Calculated properties

## monoclinic ZrO2 [P21/c], Al on Zr's site next to Cl on O's site, charge -1, spin 1/2, on the O site with 3 Zr at a mean 2.09 Å, about C1 symmetry, nucleus: Zr with 6 O at 2.11 to 2.29 Å and 1 Cl at 2.52 Å, with the most spin
DD-PBE0 on HSE06 geometries results
remark: hardly checked against measurements for such a metal; the orbital term is left out, and may be large; the isotropic part lacks core polarization
axial ⁹¹Zr hyperfine coupling b (A∥ = a + 2b): -10.9 MHz